VSi2 in Cmcm was studied in r²SCAN, where its largest atomic moment equals 0.73 μB, its magnetisation equals 0.00 T, its size of the spin polarisation at Fermi level equals 0.00 % and its lead of parallel spins over the best other order equals -19 meV per magnetic atom. Within r²SCAN, ordered ScSe0.5S0.5 in R-3m is found to have a shear modulus of 51 GPa and a Young's modulus of 130 GPa. Within r²SCAN, Mn2Hf in P63/mmc is found to have a calculated band gap of 0.00 eV. In3AlS6 in R3 was studied in r²SCAN, where its density equals 4.47 g/cm³ and its cohesive energy equals 3.70 eV/atom. Within optB86b-vdW, orthorhombic MgLiN is found to have a volume of 10.4 Å³ per atom. ScIn7Ge7O28C in P1 was studied in HSE06, where its calculated band gap equals 3.78 eV. Within r²SCAN, the (20-21) surface of GaCo3Ge2 in P6/mmm (slab: large) is found to have an adsorption energy of COOH by r2SCAN of -1.61 eV, an adsorption energy of HCOO by r2SCAN of -2.10 eV and an adsorption energy of COOH less that of HCOO by r2SCAN of 0.49 eV. Within HSEsol, CsCuHgSiS4 in I212121 is found to have a formation energy of -0.75 eV per atom.